First-principles data

HSE06 on r2SCAN geometries predicts that an O atom (bonded to 1 Ga and 2 Zn; 2.11 Å from the defect) at interstitial H (charge +1; as a hydroxyl; nearest metals Zn at 2.5 Å, Zn at 2.5 Å, In at 2.6 Å, Zn at 2.7 Å and Ga at 3.1 Å) in amorphous InGaZnO4 (remark: such values missed their lab check; a learned potential made the glass; includes a lasting rearrangement of the glass; the sign means little, as η is near 1) has a ¹⁷O quadrupolar coupling constant C_Q of -3.60 MHz.